Calculated properties

EAM (force field) run on Ta4WMo5 in P4/mmm finished: B_0 = 233 GPa
r2SCAN meta-GGA run on A15 V3Pd, Nb_V, 1 in 24 finished: a-axis lattice constant = 4.800 Å, avg. dopant–NN distance (14 neighbors) = 2.828 Å, ΔV_atom/V_atom = 1.189 %
DFT (PBEsol) run on V3Al in P4/mmm, Ti substituting for V (9-fold site), 1 in 24 finished: ΔE_sub = -0.1 eV
r²SCAN-L run on YAgSSe in #4 finished: calculated widest gap in the density of states around E_F = 1.335 eV, calculated highest occupied to lowest unoccupied eigenvalue gap = 1.335 eV
r²SCAN-L run on Ni-Cu-Zn-Al compound NiCuZnAl in #99, (1 1 0) surface plane, 8.2 Å film finished: average DOS within approximately ±0.2 eV of the Fermi level = 0.398 states/eV per atom
WC run on La-Pt-Ga compound LaPtGa3 in #42 finished: calculated bandgap energy = 0.0 eV
RS-DDH run on alpha-lead monoxide, Ag_Pb, 12.5% Ag finished: calculated highest occupied to lowest unoccupied eigenvalue gap = 1.596 eV, total spin magnetic moment of the cell = 1 μB, largest local magnetic moment (spin contribution) = 0.414 μB
HSE06 hybrid DFT run on Cu2FeSiSe4 in Fmm2 (remark: not the ground state) finished: magnetization M = 0.5 Bohr magnetons per atom
r2SCAN meta-GGA run on gold indium antimonide (Au4In3Sb3) in #156, V_Au[0] (site 4 of 4), 30-atom cell finished: average outward displacement of the defect's nearest neighbors = -0.159 Å, maximum change in position of a host atom = 0.315 Å
HSE06 hybrid DFT run on Ti-Mo-Ru-Co compound Ti3MoRuCo in #99, vanadium incorporated on the Mo sublattice, 1 in 4 finished: ΔE_sub = 0.1 eV
r2SCAN meta-GGA run on Y-Rh-Ga compound Y6Rh5Ga in #71 finished: average DOS within approximately ±0.4 eV of the Fermi level = 0.523 states/eV per atom
PET-OMat-S (machine-learned potential) run on Ta-Ti-Rh-Cu compound Ta3TiRh4Cu16 in #215 finished: formation energy from the elements = -0.1 eV per atom
vdW-DF-cx run on hexagonal zirconium monoxide, Re_Zr (3-fold site), 1 in 18 finished: average DOS within approximately ±0.4 eV of the Fermi level = 0.255 states/eV per atom
rVV10 run on magnesium vanadium iodide (Mg2VI6) in #162, nanosheet, 1 layer finished: cleaving energy = 0.3 J/m²
r²SCAN+SOC run on tungsten molybdenum silicide (WMo2Si6) in #69, (0 0 1) surface plane, 13.6 Å film finished: γ_surf = 2.3 J/m²
r2SCAN meta-GGA run on Pd6Cu2Ge in C2/m finished: average DOS within approximately ±0.2 eV of the Fermi level = 0.423 states/eV per atom
DFT-LDA run on Zr2TiN in P63/mmc (remark: doubtful: it includes the strain energy of another functional's geometry) finished: formation energy from the elements = -1.0 eV per atom
DFT-LDA run on In2Ga2S3Se in #8 finished: harmonic mean of the directional hole effective masses = 0.245 m_0
HSE06 hybrid DFT run on Sn8Si7C in P1, neutral Sn-on-Si antisite (site 7 of 7), 32-atom cell, from the pure elements (remark: doubtful: it includes the strain energy of another functional's geometry) finished: E_f = 0.3 eV
r2SCAN meta-GGA run on zirconium oxide (Zr2O) in #136, (0 0 1) surface plane, 4.9 Å film finished: work function Φ = 3.3 eV
PET-OMat-S (machine-learned potential) run on Y-Ir-Ga compound YIrGa in #62, (0 0 1) surface plane, 7.7 Å film finished: γ_surf = 1.3 J/m²
r2SCAN meta-GGA run on Mg-Au-In compound Mg3Au12In in #123, Li_Au (site 4 of 5), 1 in 24 finished: a-axis lattice constant = 4.072 Å, unit-cell parameter c = 16.89 Å, avg. dopant–NN distance (12 neighbors) = 2.882 Å, ΔV_atom/V_atom = -0.481 %
r²SCAN+D3(BJ) run on HfSeTe in #164, nanosheet, 1 layer finished: formation energy from the elements = -1.2 eV per atom
DFT (PBEsol) run on Ti-Fe-Co-Ga compound TiFeCoGa in #216, V_Fe[0], 32-atom cell, from the pure elements finished: E_f = 1.0 eV